{"formula": "orthorhombic Ba1 Hf1 O6 Sr1 Ti1", "sg": "Pmmm", "case": "-3% uniaxial strain along [001]", "xc": "r²SCAN", "calculated minimum direct energy gap [eV]": 2.785}
{"formula": "Sr2ZrVO6", "sg": "P4/mmm", "xc": "GGA-PBE", "bulk modulus B [GPa]": 163}
{"formula": "monoclinic Ge1 Si3", "sg": "Cm", "xc": "GGA-PBEsol", "unit cell dimension a [angstrom]": 20.18, "unit-cell parameter b [angstrom]": 3.891, "c-axis lattice parameter [angstrom]": 6.732, "mass density [g cm⁻³]": 3.136, "mean distance to the closest neighbouring atom [angstrom]": 2.363, "conventional unit cell angle β [°]": 109.5}
{"formula": "orthorhombic disilicon dinitride oxide", "sg": "Cmc21", "case": "-3.6% biaxial strain in the (010) plane", "xc": "PET-OMAD-S+D3(BJ) (machine-learned potential)", "remark": "without LO-TO splitting", "highest-frequency Γ mode without LO–TO splitting [cm⁻¹]": 1089}